First-principles data

rhombohedral ZnAuNiSr (space group R3m) by HSE06 => formation energy per atom -0.34 eV per atom
monoclinic PtHfS2Se2 (space group C2/m) by rVV10 => formation energy per atom -0.83 eV per atom
cubic Sc3CaN (space group Pm-3m) by WC (remark: doubtful: it includes the strain energy of another functional's geometry) => formation energy per atom -0.63 eV per atom
orthorhombic Pd2PtZr (space group Cmcm) by MACE-MPA-0 (machine-learned potential) => formation energy per atom -0.90 eV per atom
V3N2 (space group R-3c) by HSE06 => formation energy per atom -1.12 eV per atom
tetragonal SnLaAl (space group P4/nmm) by PBEsol => formation energy per atom -0.48 eV per atom
cubic Zr3LuN4 (space group Pm-3m) by MACE-MPA-0 (machine-learned potential) => formation energy per atom -1.81 eV per atom
Ti2WC2Si (space group P-6m2) by r2SCAN => formation energy per atom -0.68 eV per atom
tetragonal AlGa2Mo (space group I4/mmm) by r²SCAN+SOC => formation energy per atom -0.13 eV per atom
orthorhombic Al5NbTi2 (space group Pmmm) by LDA => formation energy per atom -0.41 eV per atom
tetragonal NbTaZr2Ge2 (space group P-4m2) by PBEsol => formation energy per atom -0.72 eV per atom
Hf3SnSe8 (space group P-3m1) by vdW-DF-cx (remark: doubtful: it includes the strain energy of another functional's geometry) => formation energy per atom -1.11 eV per atom
orthorhombic NbWSi (space group Pmmn) by PBEsol => formation energy per atom -0.42 eV per atom
Na4Be4As3P (space group I4mm) by r²SCAN-L => formation energy per atom -0.49 eV per atom
trigonal Ir4Cu3Si2 (space group P-3m1) by PBEsol => formation energy per atom -0.28 eV per atom
ZrSn2S3Se3 (space group P3m1) by r²SCAN+D3(BJ) => formation energy per atom -0.94 eV per atom
rhombohedral Ca2RbO6I (space group R-3) by SevenNet-l3i5 (machine-learned potential) => formation energy per atom -1.75 eV per atom
tetragonal Mo2PbBaO8 (space group I-4) by vdW-DF-C09 => formation energy per atom -2.48 eV per atom
orthorhombic Li2TiO3 (lithium metatitanate) (space group Cmmm) by PBEsol => formation energy per atom -2.68 eV per atom [experiment: Li2TiO3 (A): formation enthalpy -1670.7 kJ/mol (298 K)]
orthorhombic AlLa2Si2 (space group Immm) by PET-OMat-S (machine-learned potential) => formation energy per atom -0.65 eV per atom
rhombohedral SnBaK2I6 (space group R3) by SG4 (remark: doubtful: it includes the strain energy of another functional's geometry) => formation energy per atom -1.34 eV per atom
GaBiO4 (space group Cmmm) by r2SCAN => formation energy per atom -1.35 eV per atom
monoclinic Pt7AgGe2 (space group Cm) by HSE06 => formation energy per atom -0.30 eV per atom
monoclinic SnNi10Si (space group C2/m) by PBEsol => formation energy per atom -0.20 eV per atom